First-principles data

[r2SCAN+rVV10] AlRe (P4/nmm): mean atomic volume = 14.0 Å3/atom
[r²SCAN] Na2O2 (P63/mmc): decomposition energy ΔEd (compound minus competing phases) = 15 meV atom⁻¹
[PBEsol] Al6Sc7Li7 (P4/mmm): net magnetization = 0.00 Bohr magnetons per atom
[r2SCAN, of the electrons alone, at long wavelengths] Hf2SrRaO6 (Cmmm): refractive index n = 2.061, birefringence δ = 0.011
[r2SCAN+rVV10] Ba3SbI3 (Pm-3m): theoretical density = 4.47 g/cm^3, decomposition energy ΔEd (compound minus competing phases) = 27 meV atom⁻¹, cohesive energy Ec = 3.80 eV atom⁻¹
[G0W0 from r2SCAN] Ca5P8 (C2/m): minimum direct band gap Eg (G0W0 on r2SCAN) = 2.18 eV, r2SCAN-based G0W0 direct–fundamental gap difference = 0.05 eV
[r²SCAN] PtTaSi (Pnma): formation energy = -0.75 eV atom⁻¹
[r2SCAN+rVV10] Sn2BeOF4 (P-1): mean atomic volume = 14.2 Å3/atom
[PBEsol] BaPtBi3 (I4mm): formation energy = -0.48 eV atom⁻¹
[PBE] AgBaK (Cmcm): formation energy = -0.17 eV atom⁻¹
[PBEsol] Th2La (P-3m1): superconducting coherence length in the clean limit = 53 nm, electron–phonon coupling constant times mean square phonon energy = 71 meV², relative spread of the superconducting gap Δk across the Fermi surface = 66 %, clean-limit London penetration depth = 55 nm, logarithmic average phonon frequency ω_log = 7.7 meV
[rev-vdW-DF2] AlAsS4 (I-4): calculated E_gap = 1.35 eV